Computed values

- hafnon (HfSiO₄), substitutional titanium impurity at the hafnium site (TiHf), total magnetic moment 0 μB for q = 0 and 1 μB for q = -1: HISS (remark: such values missed their lab check) luminescence band width at 0 K for capture of an electron by the defect with charge 0 0.62 eV, emission FWHM at 0 K for hole capture in charge state -1 0.59 eV